DFT results

With DFT (PBEsol), we obtain for a nanosheet of yttrium iodide (remark: doubtful) a harmonic mean of the directional hole effective masses of 0.592 m_e.

Calculations on Ru3Si (Fm-3m) with WC yield a density of states within about 0.2 eV of the Fermi energy of 1.277 states/eV per atom, a mean Fermi velocity ⟨vF⟩ of 2.460 10⁵ m/s, a spin polarisation of the electronic states near the Fermi level of 8.80 % and a highest spin magnetic moment among all atomic sites of 1.077 Bohr magnetons.

In experiments on ZnO (F-43m), a = 4.47 Å (zinc-blende). In experiments on ZnO (P63mc), the density is 5.61 g/cm³ (bulk). Calculations on ZnO (F-43m) with DFT (PBEsol) yield a unit cell dimension a of 4.559 angstrom, a density of 5.706 g/cm3, a mean nearest-neighbor separation of 1.974 angstrom, a minimum first-shell distance around O of 1.974 angstrom and a longest O bond length in the first coordination shell of 1.974 angstrom.

Calculations on cadmium gallium selenide (Aem2, orthorhombic) with DFT (PBEsol) yield a formation energy per atom of -0.57 eV per atom.